First-principles data

rev-vdW-DF2 predicts that ZrSSe [P2$_{1}$/m, #11] has a volume of 24.1 Å³ per atom.